Calculated properties

Task: estimate the r²SCAN+D4 result for the ZnSrOTe (11-20) surface (space group P6<sub>3</sub>mc) (6.2 Å film).
Answer: surface energy per unit area 0.60 J/m^2

Q: What does HISS give for the (11-20) facet of scandium bismuth sulfide Sc<sub>2</sub>BiS (space group R-3m) (3.8 Å film) (remark: doubtful: it includes the strain energy of another functional's geometry)?
A: The surface energy per unit area is 0.72 J/m^2.

Task: estimate the r²SCAN+rVV10 result for the (001) facet of calcium lanthanum copper telluride CaLaCuTe<sub>3</sub> (space group P2<sub>1</sub>/m) (9.6 Å film).
Answer: surface energy per unit area 0.39 J/m^2

Q: What does HSE06 give for the Ga<sub>2</sub>Ge<sub>2</sub>O<sub>7</sub> (010) surface (space group C2/m) (4.3 Å film)?
A: The surface energy per unit area is 1.17 J/m^2.

Task: estimate the HISS+SOC result for the (110) facet of lanthanum yttrium scandium oxide LaYSc<sub>2</sub>O<sub>6</sub> (space group Pmn2<sub>1</sub>) (9.3 Å film) (remark: doubtful: it includes the strain energy of another functional's geometry).
Answer: surface energy per unit area 1.98 J/m^2

Task: estimate the r2SCAN result for the (100) facet of cobalt nickel germanide CoNiGe (space group Pmc2<sub>1</sub>) (9.4 Å film).
Answer: surface energy per unit area 1.46 J/m^2

Task: estimate the HSE06 result for the B<sub>4</sub>P<sub>2</sub>AsSb (010) surface (space group Cm) (8.4 Å film).
Answer: surface energy per unit area 1.57 J/m^2

Q: What does r²SCAN+SOC give for the (010) surface of Sn6AsTe3S2 (space group C2/m) (6.4 Å film) (remark: doubtful: it includes the strain energy of another functional's geometry)?
A: The surface energy per unit area is 0.32 J/m^2.

Task: estimate the HSE06 result for the AlIn<sub>4</sub>P<sub>3</sub>Sb<sub>2</sub> (100) surface (space group I-4m2) (6.4 Å film).
Answer: surface energy per unit area 0.63 J/m^2

Q: What does HSEsol give for the eta-Sn<sub>4</sub>Au (010) surface (space group Ccce) (5.9 Å film) (remark: doubtful: it includes the strain energy of another functional's geometry)?
A: The surface energy per unit area is 0.41 J/m^2.

Task: estimate the HSE06 result for the Cu<sub>2</sub>AuSiS<sub>4</sub> (100) surface (space group I-42m) (5.4 Å film) (remark: doubtful: it includes the strain energy of another functional's geometry).
Answer: surface energy per unit area 0.46 J/m^2

Q: What does r2SCAN give for the (110) surface of TiAuAl (space group F-43m) (12.8 Å film)?
A: The surface energy per unit area is 1.96 J/m^2.

Q: What does PBEsol give for the AlGa<sub>5</sub>N<sub>3</sub>Sb<sub>3</sub> (010) surface (space group Cm) (16.7 Å film)?
A: The surface energy per unit area is 0.34 J/m^2.

Task: estimate the PBEsol result for the (0001) facet of cobalt silicide Co<sub>2</sub>Si<sub>3</sub> (space group P-3m1) (4.6 Å film) (remark: doubtful: a missing or small moment may come from starting with too little spin, or none).
Answer: surface energy per unit area 1.69 J/m^2

Q: What does PET-MAD-S 1.6 (machine-learned potential) give for the (11-20) facet of ScPo (scandium polonide) (space group P6<sub>3</sub>/mmc) (8.0 Å film)?
A: The surface energy per unit area is 0.46 J/m^2.

Task: estimate the PBEsol result for the (11-20) facet of Ag-Cu-Al compound Ag<sub>3</sub>Cu<sub>2</sub>Al<sub>3</sub> (space group P3m1) (4.3 Å film).
Answer: surface energy per unit area 1.20 J/m^2

Q: What does r²SCAN+D4 give for the (10-10) facet of Ca-Ag-Bi compound CaAgBi (space group P6<sub>3</sub>mc) (4.2 Å film)?
A: The surface energy per unit area is 0.81 J/m^2.

Task: estimate the rev-vdW-DF2 result for the (110) facet of gold gallium antimonide Au<sub>8</sub>Ga<sub>2</sub>Sb (space group C2/m) (7.5 Å film) (remark: doubtful: it includes the strain energy of another functional's geometry).
Answer: surface energy per unit area 0.75 J/m^2

Q: What does MEAM (force field) give for the (100) surface of Mn4Co3Ni (space group I4/mmm) (4.0 Å film)?
A: The surface energy per unit area is 1.43 J/m^2.

Q: What does r2SCAN give for the (11-20) facet of Ni-Ag-In compound Ni<sub>2</sub>AgIn<sub>2</sub> (space group P-3m1) (8.6 Å film)?
A: The surface energy per unit area is 1.09 J/m^2.

Q: What does HISS+SOC give for the (100) facet of Nb-Au compound Nb<sub>2</sub>Au (space group P4/nmm) (8.4 Å film) (remark: doubtful: it includes the strain energy of another functional's geometry)?
A: The surface energy per unit area is 2.38 J/m^2.

Task: estimate the MS-B86bl result for the (010) facet of magnesium osmium oxide MgOsO<sub>4</sub> (space group Cmmm) (16.2 Å film).
Answer: surface energy per unit area 0.58 J/m^2

Q: What does PBEsol give for the (10-10) facet of Hf-Pt-Al compound HfPtAl (space group P-62m) (18.4 Å film)?
A: The surface energy per unit area is 2.31 J/m^2.

Q: What does PBEsol give for the anticotunnite lithium oxide (010) surface (6.2 Å film)?
A: The surface energy per unit area is 0.82 J/m^2.